First-principles data

Task: estimate the r²SCAN result for Fe3PdPt2(110) in P4/mmm, no. 123 (slab thickness = 7.6 Å) (remark: doubtful: it includes the strain energy of another functional's geometry).
Answer: surface energy σ 2.18 J/m^2

Q: What does LDA (VWN) give for Ir2Nb(001) in I4_1/amd, no. 141 (slab thickness = 6.0 Å) (remark: doubtful: it includes the strain energy of another functional's geometry)?
A: The surface energy σ is 3.38 J/m^2.

Q: What does WC give for AlNO2Zn2(100) in Cmc2_1, no. 36 (slab thickness = 14.2 Å) (remark: doubtful: it includes the strain energy of another functional's geometry)?
A: The surface energy σ is 0.86 J/m^2.

Q: What does PET-OMAD-S (machine-learned potential) give for MoO4Zn(110) in P2/c, no. 13 (slab thickness = 10.8 Å)?
A: The surface energy σ is 0.64 J/m^2.

Q: What does GGA-PBEsol give for Ir(0001) in R-3m, no. 166 (slab thickness = 13.3 Å)?
A: The surface energy σ is 2.54 J/m^2.

Q: What does HSE give for the (010) surface of HfTa2C2 in Immm (4.3 Å film) (remark: doubtful: it includes the strain energy of another functional's geometry)?
A: The surface energy σ is 2.58 J/m^2.

Task: estimate the vdW-DF result for Ba4InO(001) in I4_1/a, no. 88 (slab thickness = 18.0 Å) (remark: doubtful: it includes the strain energy of another functional's geometry).
Answer: surface energy σ 0.55 J/m^2

Q: What does GGA-PBEsol give for Ga2O7V2(010) in C2/m, no. 12 (slab thickness = 8.5 Å)?
A: The surface energy σ is 0.91 J/m^2.

Task: estimate the MACE-MPA-0 (machine-learned potential) result for the (100) surface of BaIrRhP2 in I-4m2 (7.8 Å film) (remark: doubtful: the cells may differ in a second way, such as a distortion that only some of them made, so their differences needn't come from the stated change).
Answer: surface energy σ 0.86 J/m^2

Q: What does PET-OMAD-S (machine-learned potential) give for CGe3Si2(11-20) in P3m1, no. 156 (slab thickness = 3.7 Å)?
A: The surface energy σ is 0.81 J/m^2.

Q: What does EAM (force field) give for Co3Ni4Pt2(110) in C2/m, no. 12 (slab thickness = 9.7 Å)?
A: The surface energy σ is 2.61 J/m^2.

Task: estimate the r2SCAN+rVV10 result for Bi2Ti(101) in I4/mcm, no. 140 (slab thickness = 4.5 Å) (remark: doubtful: it includes the strain energy of another functional's geometry).
Answer: surface energy σ 0.77 J/m^2

Task: estimate the r²SCAN result for KO2Tl(11-20) in R-3m, no. 166 (slab thickness = 3.4 Å).
Answer: surface energy σ 0.55 J/m^2

Task: estimate the GGA-PBEsol result for BaMg3(110) in Fm-3m, no. 225 (slab thickness = 11.0 Å).
Answer: surface energy σ 0.58 J/m^2

Q: What does HSE give for Cu4PdZn5(110) in P4/mmm, no. 123 (slab thickness = 6.3 Å) (remark: doubtful: it includes the strain energy of another functional's geometry)?
A: The surface energy σ is 1.16 J/m^2.

Q: What does PET-OMat-S (machine-learned potential) give for As2BaSc2(101) in I4/mmm, no. 139 (slab thickness = 8.3 Å)?
A: The surface energy σ is 0.74 J/m^2.

Task: estimate the GGA-PBEsol result for Al5Co4Rh(101) in P4/mmm, no. 123 (slab thickness = 11.2 Å).
Answer: surface energy σ 2.95 J/m^2

Task: estimate the SevenNet-l3i5 (machine-learned potential) result for Ni6RhW(100) in I4/mmm, no. 139 (slab thickness = 7.3 Å).
Answer: surface energy σ 2.14 J/m^2

Task: estimate the LDA result for the (11-20) surface of Sc4Ir3Ag in R-3m (11.4 Å film) (remark: doubtful: it includes the strain energy of another functional's geometry).
Answer: surface energy σ 1.95 J/m^2

Q: What does HSE give for the (110) surface of MgWRh2 in P4/mmm (6.1 Å film) (remark: doubtful: it includes the strain energy of another functional's geometry)?
A: The surface energy σ is 2.16 J/m^2.

Task: estimate the LDA result for the (10-10) surface of Au2SnSb in R-3m (11.7 Å film) (remark: doubtful: it includes the strain energy of another functional's geometry).
Answer: surface energy σ 1.00 J/m^2

Task: estimate the SevenNet-0 (machine-learned potential) result for O2PdRb2(010) in Cmc2_1, no. 36 (slab thickness = 16.8 Å).
Answer: surface energy σ 0.35 J/m^2

Q: What does r²SCAN give for PRuS(100) in P2_1/c, no. 14 (slab thickness = 16.0 Å)?
A: The surface energy σ is 1.29 J/m^2.

Q: What does LDA give for the (100) surface of Ag2TeI4 in I4/m (12.0 Å film) (remark: doubtful: it includes the strain energy of another functional's geometry)?
A: The surface energy σ is 0.29 J/m^2.

Q: What does rev-vdW-DF2 give for AuV8(110) in I4/mmm, no. 139 (slab thickness = 18.8 Å) (remark: doubtful: it includes the strain energy of another functional's geometry)?
A: The surface energy σ is 3.23 J/m^2.

Task: estimate the r²SCAN result for the (0001) surface of RhNi3 in P63/mmc (6.1 Å film).
Answer: surface energy σ 2.02 J/m^2

Q: What does r²SCAN give for Cu2La2O5(100) in Pbam, no. 55 (slab thickness = 5.4 Å)?
A: The surface energy σ is 1.61 J/m^2.

Q: What does HSE give for the (110) surface of La2OSe2 in Cmc21 (8.0 Å film) (remark: doubtful: it includes the strain energy of another functional's geometry)?
A: The surface energy σ is 0.77 J/m^2.

Q: What does HSE give for the (100) surface of Mg4Sn3 in Immm (4.9 Å film) (remark: doubtful: it includes the strain energy of another functional's geometry)?
A: The surface energy σ is 0.64 J/m^2.

Q: What does SevenNet-0 (machine-learned potential) give for the (100) surface of TbNi2P2 in I4/mmm (5.7 Å film)?
A: The surface energy σ is 1.22 J/m^2.

Task: estimate the HSE result for BaMgS2(100) in Pnma, no. 62 (slab thickness = 14.3 Å).
Answer: surface energy σ 0.63 J/m^2

Task: estimate the r2SCAN+SOC result for the (110) surface of La2ScAg in P4mm (10.0 Å film) (remark: doubtful: it includes the strain energy of another functional's geometry).
Answer: surface energy σ 0.79 J/m^2